| formula | system | method | remark | ΔETS (vs. separated reactants) [eV] | ΔE‡ (from the adsorbed state) [eV] |
|---|---|---|---|---|---|
| clean W(110) | reaction WOCl4 → WOCl3* + Cl* at a full inhibitor layer of aniline (bound by aniline → C6H6N* + ½ H2; 2.7 per nm²), less one molecule per cell,, slab cell with a surface area of 1.48 nm² | r2SCAN+rVV10 | not checked against measurements; an unconfirmed saddle | -5.01 | 0.05 |